Simulation summary

Compound; System; Theory; Remark; Segregation energy from the film's middle (negative if favorable) [eV per Lu]
Pca2_1 HfO₂ (001) slab in vacuum (6 cation layers); P along [001], 1×2 supercell, 2 each of OH⁻ on the (+) polar surface and H⁺ on the (−) polar surface, Hf-site doping with 2 Lu plus 1 O vacancy per 52 Å² supercell, Lu in cation layer 1 counted from the (−) surface; LDA on r2SCAN+rVV10 geometries; the same calculation in r2SCAN+rVV10 missed its lab check; -0.252